Computed values

formula; system; method; remark; activation energy of the reaction from the adsorbed state, from the local Arrhenius slope at 250 °C [eV]; log10 of the prefactor of the reaction from the adsorbed state in s⁻¹ at 250 °C; log k (base 10, k in s⁻¹) for the surface reaction from the adsorbed state at 250 °C; log10(k_−1/s⁻¹) for the reverse step at 250 °C; Ea for desorption of the gaseous product (Arrhenius, 250 °C) [eV]; log10 of the attempt frequency for desorption of the volatile product in s⁻¹ at 250 °C
a-SiO2 (4.1 OH/nm²); "reaction O-H* + HfCp2Me2 → O-Hf(C5H5)2Me* + CH4 (HfCp2Me2 = bis(cyclopentadienyl)dimethylhafnium) at a full inhibitor layer of trimethoxy(propyl)silane (bound by Si(nPr)(OMe)3 + H* → SiC5H13O2* + CH4O; 2.8 per nm²), less one molecule per cell,, 1.45 nm² periodic slab, gas held at 10 Pa"; transition-state theory on r²SCAN+rVV10; "not checked against measurements; one patch of a glass that a learned potential made; the slab has a lower form; with estimated vibrations"; 0.80; 10.9; 3.1; -12.6; 0.23; 12.6